Computed values

r²SCAN + a Boltzmann size-effect model run on Ta₃Be₂ in P4/mbm, (110) top surface, current in that plane and perpendicular to [001], single crystal with fully diffuse surfaces (remark: not checked against measurements; its bulk resistivity comes from a calculation that missed its lab check; the phonons aren't converged) finished: square-wire resistivity at 295 K (5 nm wide) = 58.0 μΩ cm, square-wire resistivity at 295 K (10 nm wide) = 47.8 μΩ cm, square-wire resistivity at 295 K (20 nm wide) = 42.9 μΩ cm
r²SCAN + a Boltzmann size-effect model run on beta1-Cu3Al in Fm-3m, (111) top surface, current along [10-1], single crystal with fully diffuse surfaces (remark: not checked against measurements; its bulk resistivity comes from a calculation that missed its lab check; the phonons aren't converged; the lattice has imaginary phonons at 295 K in one or more functionals) finished: square-wire resistivity at 295 K (5 nm wide) = 20.4 μΩ cm, square-wire resistivity at 295 K (10 nm wide) = 12.2 μΩ cm, square-wire resistivity at 295 K (20 nm wide) = 8.02 μΩ cm
r²SCAN + a Boltzmann size-effect model run on MoNi3 in Pmmn, (110) top surface, current along [001], single crystal with fully diffuse surfaces, with the a axis shorter than b (remark: not checked against measurements; its bulk resistivity comes from a calculation that missed its lab check) finished: square-wire resistivity at 295 K (5 nm wide) = 144 μΩ cm, square-wire resistivity at 295 K (10 nm wide) = 98.9 μΩ cm, square-wire resistivity at 295 K (20 nm wide) = 76.9 μΩ cm
r²SCAN + a Boltzmann size-effect model run on θ-CuGa₂ in P4/mmm, (101) top surface, current in that plane and perpendicular to [010], single crystal with fully diffuse surfaces (remark: not checked against measurements; its bulk resistivity comes from a calculation that missed its lab check) finished: square-wire resistivity at 295 K (5 nm wide) = 33.9 μΩ cm, square-wire resistivity at 295 K (10 nm wide) = 21.2 μΩ cm, square-wire resistivity at 295 K (20 nm wide) = 14.8 μΩ cm
PBEsol + a Boltzmann size-effect model run on rocksalt tantalum carbide in Fm3̄m, averaged over orientations, single crystal with fully diffuse surfaces (remark: not checked against measurements; its bulk resistivity comes from a calculation that missed its lab check; the phonons aren't converged) finished: square-wire resistivity at 295 K (5 nm wide) = 29.1 μΩ cm, square-wire resistivity at 295 K (10 nm wide) = 21.8 μΩ cm, square-wire resistivity at 295 K (20 nm wide) = 18.4 μΩ cm, square-wire resistivity at 295 K (50 nm wide) = 16.5 μΩ cm
PBEsol + a Boltzmann size-effect model run on LiRhAl₂ in Fm3̄m, averaged over orientations, single crystal with fully diffuse surfaces (remark: not checked against measurements; its bulk resistivity comes from a calculation that missed its lab check) finished: square-wire resistivity at 295 K (5 nm wide) = 24.5 μΩ cm, square-wire resistivity at 295 K (10 nm wide) = 16.3 μΩ cm, square-wire resistivity at 295 K (20 nm wide) = 12.1 μΩ cm, square-wire resistivity at 295 K (50 nm wide) = 9.73 μΩ cm
r²SCAN + a Boltzmann size-effect model run on Ca2MgPt2 in Immm, (100) top surface, current along [010], single crystal with fully diffuse surfaces (remark: not checked against measurements; its bulk resistivity comes from a calculation that missed its lab check) finished: square-wire resistivity at 295 K (5 nm wide) = 23.8 μΩ cm, square-wire resistivity at 295 K (10 nm wide) = 16.5 μΩ cm, square-wire resistivity at 295 K (20 nm wide) = 12.5 μΩ cm
r²SCAN + a Boltzmann size-effect model run on VRh₃ in Pm3̄m, averaged over orientations, single crystal with fully diffuse surfaces (remark: not checked against measurements; its bulk resistivity comes from a calculation that missed its lab check) finished: square-wire resistivity at 295 K (5 nm wide) = 28.6 μΩ cm, square-wire resistivity at 295 K (10 nm wide) = 19.5 μΩ cm, square-wire resistivity at 295 K (20 nm wide) = 14.8 μΩ cm, square-wire resistivity at 295 K (50 nm wide) = 12.0 μΩ cm
PBEsol + a Boltzmann size-effect model run on SrCu2Ga in R-3m, averaged over orientations, single crystal with fully diffuse surfaces (remark: not checked against measurements; its bulk resistivity comes from a calculation that missed its lab check) finished: square-wire resistivity at 295 K (5 nm wide) = 64.9 μΩ cm, square-wire resistivity at 295 K (10 nm wide) = 44.6 μΩ cm, square-wire resistivity at 295 K (20 nm wide) = 34.3 μΩ cm, square-wire resistivity at 295 K (50 nm wide) = 28.3 μΩ cm
r²SCAN + a Boltzmann size-effect model run on beta-MoB in Cmcm, (010) top surface, current along [001], single crystal with fully diffuse surfaces (remark: not checked against measurements; its bulk resistivity comes from a calculation that missed its lab check) finished: square-wire resistivity at 295 K (5 nm wide) = 21.7 μΩ cm, square-wire resistivity at 295 K (10 nm wide) = 15.9 μΩ cm, square-wire resistivity at 295 K (20 nm wide) = 12.9 μΩ cm
r²SCAN + a Boltzmann size-effect model run on B2 MgAu in Pm3̄m, (110) top surface, current along [001], single crystal with fully diffuse surfaces (remark: not checked against measurements; its bulk resistivity comes from a calculation that missed its lab check) finished: square-wire resistivity at 295 K (5 nm wide) = 19.2 μΩ cm, square-wire resistivity at 295 K (10 nm wide) = 12.6 μΩ cm, square-wire resistivity at 295 K (20 nm wide) = 9.22 μΩ cm
RPBE + a Boltzmann size-effect model run on Rh₂Si in Pnma, averaged over orientations, single crystal with fully diffuse surfaces (remark: not checked against measurements; its bulk resistivity comes from a calculation that missed its lab check) finished: square-wire resistivity at 295 K (5 nm wide) = 89.7 μΩ cm, square-wire resistivity at 295 K (10 nm wide) = 74.4 μΩ cm, square-wire resistivity at 295 K (20 nm wide) = 67.0 μΩ cm, square-wire resistivity at 295 K (50 nm wide) = 62.8 μΩ cm
r²SCAN + a Boltzmann size-effect model run on CrB-type calcium monosilicide in Cmcm, (100) top surface, current in that plane and perpendicular to [001], single crystal with fully diffuse surfaces (remark: not checked against measurements; its bulk resistivity comes from a calculation that missed its lab check) finished: square-wire resistivity at 295 K (5 nm wide) = 181 μΩ cm, square-wire resistivity at 295 K (10 nm wide) = 123 μΩ cm, square-wire resistivity at 295 K (20 nm wide) = 93.2 μΩ cm
r²SCAN + a Boltzmann size-effect model run on D022 titanium trialuminide, (111) top surface, current in that plane and perpendicular to [1-10], single crystal with fully diffuse surfaces, D022 structure (remark: not checked against measurements; its bulk resistivity comes from a calculation that missed its lab check) finished: square-wire resistivity at 295 K (5 nm wide) = 38.3 μΩ cm, square-wire resistivity at 295 K (10 nm wide) = 24.1 μΩ cm, square-wire resistivity at 295 K (20 nm wide) = 16.9 μΩ cm
r²SCAN + a Boltzmann size-effect model run on Al₈Mo₃ in C2/m, (010) top surface, current along [100], single crystal with fully diffuse surfaces (remark: not checked against measurements; its bulk resistivity comes from a calculation that missed its lab check; it has a gap in HSE06, so may be no metal) finished: square-wire resistivity at 295 K (5 nm wide) = 995 μΩ cm, square-wire resistivity at 295 K (10 nm wide) = 619 μΩ cm, square-wire resistivity at 295 K (20 nm wide) = 414 μΩ cm
r²SCAN + a Boltzmann size-effect model run on Li2PdGa in F-43m, averaged over orientations, single crystal with fully diffuse surfaces (remark: not checked against measurements; its bulk resistivity comes from a calculation that missed its lab check) finished: square-wire resistivity at 295 K (5 nm wide) = 24.5 μΩ cm, square-wire resistivity at 295 K (10 nm wide) = 16.5 μΩ cm, square-wire resistivity at 295 K (20 nm wide) = 12.4 μΩ cm, square-wire resistivity at 295 K (50 nm wide) = 10.0 μΩ cm
r²SCAN + SOC + a Boltzmann size-effect model run on YAu₂Si₂ in I4/mmm, averaged over orientations, single crystal with fully diffuse surfaces (remark: not checked against measurements; its bulk resistivity comes from a calculation that missed its lab check) finished: square-wire resistivity at 295 K (5 nm wide) = 55.2 μΩ cm, square-wire resistivity at 295 K (10 nm wide) = 37.6 μΩ cm, square-wire resistivity at 295 K (20 nm wide) = 28.7 μΩ cm, square-wire resistivity at 295 K (50 nm wide) = 23.6 μΩ cm
PBEsol + a Boltzmann size-effect model run on NbRh in Pmma, (101) top surface, current along [010], single crystal with fully diffuse surfaces (remark: not checked against measurements; its bulk resistivity comes from a calculation that missed its lab check; the lattice has imaginary phonons at 295 K in one or more functionals) finished: square-wire resistivity at 295 K (5 nm wide) = 41.1 μΩ cm, square-wire resistivity at 295 K (10 nm wide) = 36.3 μΩ cm, square-wire resistivity at 295 K (20 nm wide) = 33.8 μΩ cm
r²SCAN + a Boltzmann size-effect model run on LiC6 in P6/mmm, (0001) top surface, current along [11-20], single crystal with fully diffuse surfaces (remark: not checked against measurements; its bulk resistivity comes from a calculation that missed its lab check) finished: square-wire resistivity at 295 K (5 nm wide) = 16.4 μΩ cm, square-wire resistivity at 295 K (10 nm wide) = 9.48 μΩ cm, square-wire resistivity at 295 K (20 nm wide) = 5.91 μΩ cm
r²SCAN + a Boltzmann size-effect model run on body-centered cubic magnesium, (110) top surface, current in that plane and perpendicular to [1-11], single crystal with fully diffuse surfaces (remark: not checked against measurements; the phonons aren't converged; the lattice has imaginary phonons at 295 K in one or more functionals) finished: square-wire resistivity at 295 K (5 nm wide) = 24.8 μΩ cm, square-wire resistivity at 295 K (10 nm wide) = 15.3 μΩ cm, square-wire resistivity at 295 K (20 nm wide) = 10.5 μΩ cm
PBEsol + a Boltzmann size-effect model run on Ni3Sb in Pmmn, averaged over orientations, single crystal with fully diffuse surfaces, with the a axis shorter than b (remark: not checked against measurements; its bulk resistivity comes from a calculation that missed its lab check) finished: square-wire resistivity at 295 K (5 nm wide) = 29.9 μΩ cm, square-wire resistivity at 295 K (10 nm wide) = 20.5 μΩ cm, square-wire resistivity at 295 K (20 nm wide) = 15.9 μΩ cm, square-wire resistivity at 295 K (50 nm wide) = 13.2 μΩ cm
r²SCAN + a Boltzmann size-effect model run on orthorhombic palladium monosilicide, (111) top surface, current along [1-10], single crystal with fully diffuse surfaces (remark: not checked against measurements; its bulk resistivity comes from a calculation that missed its lab check) finished: square-wire resistivity at 295 K (5 nm wide) = 35.9 μΩ cm, square-wire resistivity at 295 K (10 nm wide) = 24.2 μΩ cm, square-wire resistivity at 295 K (20 nm wide) = 18.5 μΩ cm
r²SCAN + a Boltzmann size-effect model run on half-Heusler MgCuSn, (001) top surface, current in that plane and perpendicular to [110], single crystal with fully diffuse surfaces (remark: not checked against measurements; its bulk resistivity comes from a calculation that missed its lab check) finished: square-wire resistivity at 295 K (5 nm wide) = 28.3 μΩ cm, square-wire resistivity at 295 K (10 nm wide) = 16.8 μΩ cm, square-wire resistivity at 295 K (20 nm wide) = 11.1 μΩ cm
r²SCAN + a Boltzmann size-effect model run on Re₃N in P6̄m2, (10-11) top surface, current in that plane and perpendicular to [-12-10], single crystal with fully diffuse surfaces (remark: not checked against measurements; its bulk resistivity comes from a calculation that missed its lab check) finished: square-wire resistivity at 295 K (5 nm wide) = 21.2 μΩ cm, square-wire resistivity at 295 K (10 nm wide) = 16.2 μΩ cm, square-wire resistivity at 295 K (20 nm wide) = 13.7 μΩ cm